Ge (110) covered by PtGe2 | r²SCAN with HSE06 band edges | Schottky barrier to the conduction band 0.737 eV | Schottky barrier to the valence band -0.0842 eV
InAlP2 (110) covered by Pd2Si | r²SCAN with HSE06 band edges (remark: this method failed a lab check: a barrier's change between two contacts on one III–V crystal; this method failed a lab check: a barrier's change between two nitrides or other such compounds on Si or Ge) | Schottky barrier to the conduction band 1.26 eV | Schottky barrier to the valence band 0.974 eV
cubic ZrN (100) on a β-Lu2Si2O7 (110) substrate | r²SCAN+rVV10 with HSE06 band edges (remark: this method failed a lab check: a barrier's change between two metals on one substrate) | Schottky barrier to the conduction band 1.41 eV | Schottky barrier to the valence band 5.31 eV
Im-3m Nb(100) on Pmc21 AlGaN2(010) [wurtzite (10-10)] | r²SCAN+rVV10 with HSE06 band edges (remark: this method failed a lab check: a barrier's change between two metals on one substrate) | Schottky barrier to the conduction band 1.47 eV | Schottky barrier to the valence band 2.92 eV